Within HSE06, Ba2CoCuN [P4/mmm] is found to have a lowest zone-center optical phonon frequency (negative if imaginary) of 48.41 cm⁻¹.

FrNa2Ag3Sb2 [R-3m] was studied in r²SCAN (remark: doubtful: it relaxed to a cell whose proportions differ from the given one's by over 8%), where its hole effective mass (harmonic mean over directions) equals 0.247 m_0.

Cd4ZnO5 [R3m] was studied in MACE-MPA-0 (machine-learned potential), where its V/N equals 16 Å3/atom.

C6H12AgN2O8 [P-1] (+2.4% (001) biaxial strain, out-of-plane dimension fixed) was studied in r2SCAN+D3(BJ), where its average nearest-neighbor distance equals 1.155 Å, its shortest bond length from N to its first coordination sphere equals 1.287 Å and its longest N bond length in the first coordination shell equals 1.352 Å.

Within BEEF-vdW, MgTi3Fe8 [R3m] (remark: doubtful) is found to have a density of states N(E) averaged over approximately E_F ± 0.4 eV of 0.861 states/eV per atom, a DOS spin polarization near E_F of -3.78 % and a maximum local spin moment of 2.028 μ_B.

Within SOGGA, NaAuTe2 [C2/m] (+2% isotropic strain within the (001) plane) is found to have a V/N of 31 Å3/atom.

Within PBEsol, Ni8N [P42/mnm] is found to have an E_f of 0.1 eV per atom.

Within PET-MAD-S 1.6 (machine-learned potential), Si4CSn3 [Pmm2] (remark: without LO-TO splitting) is found to have a highest Γ-point phonon frequency of 713 cm⁻¹.

Within revTPSS, HfTi3C3Si [R3m] is found to have a density of states N(E) averaged over approximately E_F ± 0.2 eV of 0.284 states/eV per atom.

Ti2Al2WRu3 [P4mm] was studied in r2SCAN+SOC, where its V/N equals 14 Å3/atom.

TaPt4Se8Te2 [P3m1] was studied in HSE06+D3(BJ), where its density of states N(E) averaged over approximately E_F ± 0.4 eV equals 0.252 states/eV per atom.

Within HSE06, Sr2TaNbN2O4 [P4cc] (at 5 GPa) is found to have a calculated E_g of 2.6 eV.

Within r²SCAN, Fr2HfH6 [P-3m1] is found to have an E_f of -0.2 eV per atom.

Within r²SCAN, Ge5Si4C [Imm2] (external pressure of 2.5 GPa) is found to have a V/N of 19 Å3/atom.

Within SevenNet-l3i5 (machine-learned potential), ScLaSe3 [P21/m] (remark: without LO-TO splitting) is found to have a highest Γ-point phonon frequency of 293 cm⁻¹.

Within r²SCAN, Al3B4N6As [R3m] (+1.6% isotropic strain within the (0001) plane) is found to have a R at 589 nm of 13.26 %, an optical constant n at 589 nm of 2.144, a k at 589 nm of 0.038, an optical constant n at 193 nm of 2.917 and a k at 193 nm of 0.969.

Within r²SCAN, TiPtCo2 [P21/m] is found to have a magnetization M of 0.7 μB per atom.

Within PBEsol+SOC, CuMn2Se4 [C2/m] (remark: doubtful: the result may owe much to the strain of another method's geometry) is found to have a density of states N(E) averaged over approximately E_F ± 0.2 eV of 0.455 states/eV per atom and a maximum local spin moment of 3.519 μ_B.

Co2Ir4GaAl [P4/mmm] was studied in LDA, where its polycrystalline longitudinal sound velocity equals 4.903 km s⁻¹, its S-wave velocity of the polycrystalline material equals 2.219 km s⁻¹ and its θ_D from the mean sound velocity equals 318.6 K.

Within OFR2, Zr3Ti3C2N4 [Pmm2] (under uniaxial strain of -1.2% in the [010] direction) is found to have a calculated E_g of 0.0 eV.

Ru2NiGeSi2 [P4/mmm] was studied in PBEsol, where its compression modulus equals 235 GPa.

Within LDA, RuBi2 [Pnnm] is found to have a density of states N(E) averaged over approximately E_F ± 0.2 eV of 0.256 states/eV per atom and a relative energy E_rel (reference: C2/m structure) of -27.56 meV/atom.

Within PET-MAD-S 1.6 (machine-learned potential), SrLa2Cu3Ag3 [P-62m] (+1.6% uniaxial strain along [11-20]) is found to have a V/N of 23 Å3/atom.

Within PET-MAD-S 1.6 (machine-learned potential), Nb2AlW12 [I4/m] is found to have a V/N of 16 Å3/atom.

Within TASK, TaSn2SSe5 [P3m1] (-0.75% isotropic strain within the (0001) plane) is found to have a density of states N(E) averaged over approximately E_F ± 0.2 eV of 0.244 states/eV per atom.

Within HSE06, KAlSe2O8 [P-3m1] (external pressure of 8 GPa) is found to have an optical absorption threshold at 10 per micron of 6.747 eV, a R at 589 nm of 6.416 %, an optical constant n at 589 nm of 1.678, a k at 589 nm of 0.000, an optical constant n at 193 nm of 1.981 and a k at 193 nm of 0.030.

CdAl4P4Te [R3m] (using the CdAl4P4Se cell parameters) was studied in PBE0-1/3, where its calculated E_g equals 1.9 eV.

ordered Sn0.5Ge0.5Se [P4/mmm] was studied in rVV10, where its compression modulus equals 52 GPa.

Within r²SCAN, SrFeRhAs2 [F222] (ordered I-4m2 structure) is found to have a unit-cell parameter a of 5.646 Å, a b lattice parameter of 5.647 Å, a unit-cell parameter c of 11.99 Å, a density ρ of 6.886 g/cc and an average nearest-neighbor distance of 2.560 Å.

Within SevenNet-0 (machine-learned potential), RuPt4Ni3Si4 [Pm] is found to have a lowest zone-center optical phonon frequency (negative if imaginary) of 46.64 cm⁻¹.

Within PBEsol, Pd2InTe [P-6m2] is found to have a lowest zone-center optical phonon frequency (negative if imaginary) of 96.94 cm⁻¹.

Within SevenNet-l3i5 (machine-learned potential), Cu3In2 [Fddd] is found to have a V/N of 17 Å3/atom.